Calculated properties

Compound	Space group	Functional	Remark	Formation enthalpy [eV atom⁻¹]	lab value
Mo2Mn2FeCoGa2	P-4m2, no. 115	PET-OMat-S (machine-learned potential)	-	-0.1	-
CoB	I41/amd, no. 141	RPA@r2SCAN	-	-0.2	-
YLu2NbO7	Cmcm, no. 63	MACE-MPA-0 (machine-learned potential)	-	-3.5	-
Cu2MoSe4	I-42m, no. 121	rev-vdW-DF2	-	-0.3	-
UNiSb2	P4/nmm	r2SCAN	not the ground state; doubtful	-0.5	-
Ba2Ca2Cu4BiSb3	Cm, no. 8	PET-MAD-S 1.6 (machine-learned potential)	-	-0.8	-
Hf3Co2Ag3	P-62m, no. 189	AM05	doubtful: it includes the strain energy of another functional's geometry	-0.2	-
Zn2HgSe2Te	Cm, no. 8	optB88-vdW	doubtful: it includes the strain energy of another functional's geometry	-0.5	-
AgCuIn2S4	Ama2, no. 40	MACE-MPA-0 (machine-learned potential)	-	-0.4	-
alpha-HgS	-	PET-OMAD-S (machine-learned potential)	doubtful: it includes the strain energy of another functional's geometry	-0.2	formation enthalpy = -13.9 kcal/mol (cinnabar, red form)
Y2ScNbO7	Cmcm, no. 63	r2SCAN	-	-3.6	-
ZrMo3Se2Te6	P3m1	LDA	doubtful: it includes the strain energy of another functional's geometry	-0.5	-
HfAlS2	R-3m, no. 166	WC	doubtful: it includes the strain energy of another functional's geometry	-1.0	-
HgBe2SeTe2	C222, no. 21	HSE06	-	-0.2	-
Hg5ZnS4Te2	P3m1	GAM	-	0.0	-
Tl2HfCl4Br2	C2/m, no. 12	r2SCAN	-	-1.7	-
BeSnGe2As4	I-42m, no. 121	optPBE-vdW	-	0.0	-
NbRu4Al3	P4/mmm, no. 123	PBEsol	-	-0.7	-
C16H8F2N2Te2	P21/c, no. 14	r2SCAN+D3(BJ)	-	-0.1	-
Zr2FeIn3	P63/mmc, no. 194	optB86b-vdW	not the ground state; doubtful: it includes the strain energy of another functional's geometry	-0.1	-
SrIn2As2	R-3m, no. 166	SevenNet-l3i5 (machine-learned potential)	-	-0.6	-
Ag2CdSiTe4	Ama2, no. 40	PBEsol	doubtful: it relaxed to a cell whose proportions differ from the given one's by over 8%	0.0	-
NbNi	P4/mmm, no. 123	RPA@r2SCAN	-	-0.1	NbNi (phase not stated): formation enthalpy = -45.2 kJ/mol
Mg4PbP2As2	P4/mmm, no. 123	r2SCAN	-	-0.3	-
AgPtAu6	I4/mmm, no. 139	MACE-MPA-0 (machine-learned potential)	-	0.0	-
LaAgIn2Al	I-4m2, no. 119	HSE06	doubtful: it includes the strain energy of another functional's geometry	-0.4	-
C10H4F2O2Se	Pnma	rVV10	-	-0.3	-
ordered Mg0.25Cd0.25Hg0.5Se	P4mm, no. 99	r2SCAN	-	-0.5	-
Li2FeGeSe4	Pmn21, no. 31	PET-OMat-S (machine-learned potential)	-	-0.6	-
ordered Mg0.2Cd0.4Hg0.4Te	Imm2, no. 44	r2SCAN	-	-0.5	-
FeCu2Co2Pt4	Cm	BEEF-vdW	doubtful: it includes the strain energy of another functional's geometry	-0.1	-
LuPt5As	P4/mmm, no. 123	PET-OMat-S (machine-learned potential)	-	-0.8	-